Task: estimate the r2SCAN+rVV10 result for triclinic ordered PdSe₀.₅Te₀.₇₅S₀.₇₅ [P1, triclinic].
Answer: electronic density of states near the Fermi level (within about 0.4 eV) 0.545 states/eV per atom

Task: estimate the HSE12 result for a neutral In-on-La antisite defect in tetragonal In₁₀La₂Ni [I4/mmm, tetragonal] (26-atom simulation cell) (remark: doubtful).
Answer: electronic density of states near the Fermi level (within about 0.4 eV) 0.244 states/eV per atom

Task: estimate the PBEsol result for a Nb-on-Hf substitution in orthorhombic ordered Hf₀.₅Zr₀.₅N [Pmmn, orthorhombic] (1 out of 8).
Answer: electronic density of states near the Fermi level (within about 0.4 eV) 0.265 states/eV per atom

Task: estimate the r2SCAN+SOC result for a neutral Ti vacancy (site 4 of 4) in triclinic N₆Ti₄VZr [P1, triclinic] (36-atom simulation cell).
Answer: electronic density of states near the Fermi level (within about 0.4 eV) 0.336 states/eV per atom

Q: What does HSE06 give for a Ru-on-Fe substitution (site 3 of 5) in monoclinic Co₃Fe₅Pt₈ [Pm, monoclinic] (1 out of 10)?
A: The electronic density of states near the Fermi level (within about 0.4 eV) is 0.307 states/eV per atom, the spin polarization near the Fermi level is -24.02 %, the total magnetization of the cell is 52.33 Bohr magnetons and the maximum spin magnetic moment on a single atom is 3.654 Bohr magnetons.

Q: What does HISS give for Ti2NbC2N [I4mm]?
A: The electronic density of states near the Fermi level (within about 0.4 eV) is 0.251 states/eV per atom.

Task: estimate the PBEsol result for orthorhombic EuIrPt [Imma, orthorhombic].
Answer: electronic density of states near the Fermi level (within about 0.4 eV) 2.580 states/eV per atom, spin polarization near the Fermi level 80.31 %, maximum spin magnetic moment on a single atom 6.454 Bohr magnetons and E_mix (ref. EuPt₂ and EuIr₂, both Fd3̄m) 10.35 meV atom⁻¹

Task: estimate the PBEsol result for a Cr-on-Nb substitution in A15 Nb₃Pt [Pm3̄n, cubic] (1 out of 24).
Answer: electronic density of states near the Fermi level (within about 0.4 eV) 1.075 states/eV per atom, spin polarization near the Fermi level 1.11 %, total magnetization of the cell 2.104 Bohr magnetons and maximum spin magnetic moment on a single atom 1.629 Bohr magnetons

Task: estimate the HSEsol result for a neutral Nb vacancy (site 2 of 2) in monoclinic Nb₆O [C2/m, monoclinic] (28-atom simulation cell).
Answer: electronic density of states near the Fermi level (within about 0.4 eV) 0.553 states/eV per atom

Task: estimate the mBEEF result for an Au-on-Ru substitution in cubic Ru₁₂W [Im3̄, cubic] (1 out of 24).
Answer: electronic density of states near the Fermi level (within about 0.4 eV) 1.051 states/eV per atom

Task: estimate the vdW-DF2 result for D022 Al₃V [I4/mmm, tetragonal].
Answer: electronic density of states near the Fermi level (within about 0.4 eV) 0.306 states/eV per atom

Task: estimate the r2SCAN result for tetragonal CoMo₂Ni [P4/mmm, tetragonal].
Answer: electronic density of states near the Fermi level (within about 0.4 eV) 0.740 states/eV per atom, spin polarization near the Fermi level 15.07 % and maximum spin magnetic moment on a single atom 1.256 Bohr magnetons

Task: estimate the PBEsol result for a Co-on-Fe substitution (site 2 of 3) in monoclinic Fe₅Hf₆Ni [C2/m, monoclinic] (1 out of 10).
Answer: electronic density of states near the Fermi level (within about 0.4 eV) 0.740 states/eV per atom, spin polarization near the Fermi level 2.25 %, total magnetization of the cell 0.461 Bohr magnetons and maximum spin magnetic moment on a single atom 0.337 Bohr magnetons

Q: What does r2SCAN give for a Fe-on-Ag substitution (3-fold site) in trigonal Ag₅O₆Pb₂ [P3̄1m, trigonal] (1 out of 10)?
A: The electronic density of states near the Fermi level (within about 0.4 eV) is 0.084 states/eV per atom, the spin polarization near the Fermi level is -13.48 %, the total magnetization of the cell is 4.043 Bohr magnetons and the maximum spin magnetic moment on a single atom is 3.389 Bohr magnetons.

Task: estimate the r2SCAN result for monoclinic Pd₂Sb [Cc, monoclinic].
Answer: electronic density of states near the Fermi level (within about 0.4 eV) 0.284 states/eV per atom

Task: estimate the rVV10 result for a neutral S vacancy (next to 2 Mo and 1 V) in orthorhombic Mo₃S₄Te₄V [Imm2, orthorhombic] (24-atom simulation cell) (remark: doubtful: it relaxed to a cell whose proportions differ from the given one's by over 8%).
Answer: electronic density of states near the Fermi level (within about 0.4 eV) 0.310 states/eV per atom

Q: What does PBEsol give for triclinic CoSc₅ [P1̄, triclinic]?
A: The electronic density of states near the Fermi level (within about 0.4 eV) is 1.250 states/eV per atom.

Q: What does mBEEF give for a Cd-on-Nb substitution in δ′-NNb [P6₃/mmc, hexagonal] (1 out of 18)?
A: The electronic density of states near the Fermi level (within about 0.4 eV) is 0.266 states/eV per atom.

Q: What does PBEsol give for tetragonal La₈Pd₅Pt [I4̄, tetragonal]?
A: The electronic density of states near the Fermi level (within about 0.4 eV) is 0.985 states/eV per atom.

Task: estimate the rVV10 result for Pb substituting for Ta in TiTaW6 [P4/mmm] (1 in 4).
Answer: electronic density of states near the Fermi level (within about 0.4 eV) 0.617 states/eV per atom

Q: What does r2SCAN+rVV10 give for a Li-on-Cu substitution in tetragonal CuPt₂Ti [P4/mmm, tetragonal] (1 out of 8)?
A: The electronic density of states near the Fermi level (within about 0.4 eV) is 0.411 states/eV per atom.

Task: estimate the PBEsol result for a neutral Te-on-Hg antisite defect in rhombohedral Hg₂NiO₆Te [R3̄, rhombohedral] (40-atom simulation cell) (remark: not the ground state; doubtful: the moment doesn't fit the electron count, so bands are partly filled on this k-mesh).
Answer: electronic density of states near the Fermi level (within about 0.4 eV) 0.143 states/eV per atom, spin polarization near the Fermi level -48.41 %, total magnetization of the cell 7.151 Bohr magnetons and maximum spin magnetic moment on a single atom 1.485 Bohr magnetons

Task: estimate the PBEsol+SOC result for Fe13Ir3 [P4/mmm].
Answer: electronic density of states near the Fermi level (within about 0.4 eV) 0.820 states/eV per atom, maximum spin magnetic moment on a single atom 2.641 Bohr magnetons and maximum absolute site-resolved orbital moment m_orb 0.097 Bohr magnetons

Q: What does HSE06 give for a neutral In vacancy in Au4In [C2/m] (30-atom cell)?
A: The electronic density of states near the Fermi level (within about 0.4 eV) is 0.266 states/eV per atom.